compound, space group, theory, remark, theoretical energy difference ΔE (absorption onset minus band gap) [eV], direct absorption onset at α = 10 μm⁻¹ [eV], "linear absorption coefficient (direct transitions, 589 nm) [per μm]", ideal solar conversion efficiency of a 0.5 micron thick PV cell without phonon-assisted absorption [%]
LiLa2WO6, P21/c, r2SCAN+U shifted to the HSE06 gap, -, 0.11, 3.22, 0.98, 16.7
ErAgTe2, P-421m, r2SCAN+rVV10 shifted to the HSE06 gap, 4f levels left out, 0.54, 2.57, 2.6, 18.8
orthorhombic MnCuAs, "Pnma, No. 62", r2SCAN shifted to the HSE06 gap, -, 0.27, 1.06, 61, 7.3
Pb3Pa2Se8, C2/m, r2SCAN shifted to the HSE06 gap+SOC, -, 0.51, 2.38, 4.4, 19.4
tetragonal Ba4BiSbO, "I4mm, No. 107", r2SCAN shifted to the HSE06 gap+SOC, -, 0.10, 1.88, 16, 22.5
tetragonal Na2Mg2BiP, "P4mm, No. 99", r2SCAN shifted to the HSE06 gap+SOC, -, 0.60, 2.25, 7.5, 12.6
rhombohedral TlNi(CO3)2, "R-3, No. 148", r2SCAN+U shifted to the HSE06 gap, -, 0.23, 1.17, 0.00, 15.4
monoclinic C6H6CuIN2O, "P21/c, No. 14", r2SCAN+rVV10 shifted to the HSE06 gap, -, 0.46, 3.53, 0.00, 9.2